At the PBE level, the (110) surface of rock-salt barium telluride (12.5 Å film) shows an average distance from each atom to its closest neighbor of 3.458 Å, a slab thickness between the outermost nuclei of 9.999 Å and a minimum interatomic distance of 3.401 Å.

At the PBEsol level, the (100) surface of YSc₂InN₄ in No. 139 (9.3 Å film) shows an average distance from each atom to its closest neighbor of 2.221 Å, a slab thickness between the outermost nuclei of 7.184 Å and a minimum interatomic distance of 2.145 Å.

At the PBEsol level, the (11-20) surface of WTi₃C₄ in No. 166 (7.6 Å film) shows an average distance from each atom to its closest neighbor of 2.063 Å, a slab thickness between the outermost nuclei of 6.188 Å and a minimum interatomic distance of 1.994 Å.

At the PBE+D3(BJ) level, a sheet of MoSeTe in No. 164 (4 layers) shows an average distance from each atom to its closest neighbor of 2.597 Å, a distance between the outermost atomic planes of 23.27 Å and an average layer-to-layer distance of 6.563 Å.

According to PBE, the (0001) surface of Sr3CrN3 in P63/m (7.9 Å film) (remark: doubtful) has an average distance from each atom to its closest neighbor of 2.121 Å, a slab thickness between the outermost nuclei of 5.160 Å and a minimum interatomic distance of 1.727 Å.

At the LDA level, the (11-20) surface of AlBAs₂ in No. 160 (5.5 Å film) shows an average distance from each atom to its closest neighbor of 2.069 Å, a slab thickness between the outermost nuclei of 4.465 Å and a minimum interatomic distance of 1.770 Å.

According to PBE, a sheet of Sn₄SeS₃Te₄ has an average distance from each atom to its closest neighbor of 2.731 Å, a distance between the outermost atomic planes of 3.647 Å, an a-axis length of 7.825 Å, a length of lattice vector b of 13.64 Å, an avg. distance from Se to its 3 NNs of 2.740 Å and an avg. distance from S to its 3 NNs of 2.630 Å.

According to r2SCAN, the (001) surface of high-temperature clinoenstatite (MgSiO3) in C2/c (9.8 Å film) has an average distance from each atom to its closest neighbor of 1.679 Å, a slab thickness between the outermost nuclei of 8.318 Å and a minimum interatomic distance of 1.548 Å.

At the PBEsol level, a (110) film of FeCo (about 8 Å thick, with Mo for the outermost Co) shows an average distance from each atom to its closest neighbor of 2.429 Å, a distance between the outermost atomic planes of 6.305 Å and a substituent–host nearest-neighbor distance in the film of 2.433 Å.

At the PBEsol level, the (110) surface of Cu₃Zn in No. 47 (6.3 Å film) shows an average distance from each atom to its closest neighbor of 2.525 Å, a slab thickness between the outermost nuclei of 4.527 Å and a minimum interatomic distance of 2.514 Å.

According to rVV10, a sheet of SnGeF₄ in No. 4 (1 layer) has an average distance from each atom to its closest neighbor of 2.008 Å, a distance between the outermost atomic planes of 6.677 Å, an a-axis length of 4.595 Å and a length of lattice vector b of 5.157 Å.

According to LDA, the (001) surface of epsilon-Au₃In (10.2 Å film) has an average distance from each atom to its closest neighbor of 2.819 Å, a slab thickness between the outermost nuclei of 8.357 Å and a minimum interatomic distance of 2.805 Å.

According to r2SCAN, the (010) surface of TaW in Cmme (6.9 Å film) has an average distance from each atom to its closest neighbor of 2.738 Å, a slab thickness between the outermost nuclei of 4.629 Å and a minimum interatomic distance of 2.694 Å.

At the PBEsol level, the (100) surface of Ga₃P₂As in No. 119 (5.8 Å film) shows an average distance from each atom to its closest neighbor of 2.363 Å, a slab thickness between the outermost nuclei of 4.490 Å and a minimum interatomic distance of 2.334 Å.

At the PBE+D3(BJ) level, a sheet of TaMoSe₄ in No. 8 (1 layer) shows an average distance from each atom to its closest neighbor of 2.558 Å, a distance between the outermost atomic planes of 3.352 Å, an a-axis length of 3.366 Å and a length of lattice vector b of 5.834 Å.

According to PBE, the (110) surface of Mg₄Ag₅Cd in No. 123 (7.1 Å film) has an average distance from each atom to its closest neighbor of 2.850 Å, a slab thickness between the outermost nuclei of 5.349 Å and a minimum interatomic distance of 2.814 Å.

At the PBEsol level, the (111) surface of L12 TiCo3 in Pm-3m (8.2 Å film) shows an average distance from each atom to its closest neighbor of 2.455 Å, a slab thickness between the outermost nuclei of 6.163 Å and a minimum interatomic distance of 2.441 Å.

At the PBEsol level, the (11-20) surface of Hg₂Zn₃S₅ in No. 160 (7.8 Å film) shows an average distance from each atom to its closest neighbor of 2.331 Å, a slab thickness between the outermost nuclei of 6.751 Å and a minimum interatomic distance of 2.239 Å.

At the PBE level, the (11-20) surface of TaPbSe₂ in No. 187 (5.2 Å film) shows an average distance from each atom to its closest neighbor of 2.673 Å, a slab thickness between the outermost nuclei of 3.867 Å and a minimum interatomic distance of 2.497 Å.

At the PBEsol level, the (100) surface of VNbO₄ in No. 44 (3.9 Å film) shows an average distance from each atom to its closest neighbor of 1.829 Å, a slab thickness between the outermost nuclei of 2.395 Å and a minimum interatomic distance of 1.798 Å.

According to PBE, the (101) surface of Cu2TlTe2 in I4/mmm (11.7 Å film) has an average distance from each atom to its closest neighbor of 2.727 Å, a slab thickness between the outermost nuclei of 11.13 Å and a minimum interatomic distance of 2.521 Å.

According to r2SCAN, the (001) surface of tetragonal scheelite bismuth vanadate in No. 88 (11.6 Å film) has an average distance from each atom to its closest neighbor of 1.823 Å, a slab thickness between the outermost nuclei of 10.44 Å and a minimum interatomic distance of 1.664 Å.

At the PBE level, the (010) surface of lanthanum yttrium oxide in No. 11 (7.6 Å film) shows an average distance from each atom to its closest neighbor of 2.224 Å, a slab thickness between the outermost nuclei of 6.184 Å and a minimum interatomic distance of 2.103 Å.

According to PBEsol, a (111) film of Au₃Cu (about 9 Å thick, with Hg for the outermost Au) has an average distance from each atom to its closest neighbor of 2.724 Å, a distance between the outermost atomic planes of 7.678 Å and a substituent–host nearest-neighbor distance in the film of 2.855 Å.